According to HSE06 on r2SCAN geometries, an O atom (bonded to 2 In and 1 Ga; 3.90 Å from the defect) (the lower in coupling of 2 such) at interstitial H (charge -1; as H on metal; nearest metals Ga at 1.5 Å, In at 3.0 Å, Ga at 3.2 Å, Ga at 3.4 Å and Ga at 3.5 Å) in reduced-density amorphous InGaZnO4 (ρ = 4.75 g cm⁻³) (remark: such values missed their lab check; a learned potential made the glass; usually not the lowest form at this charge) has a ¹⁷O quadrupole coupling C_Q (eQV_zz/h) of -4.03 MHz.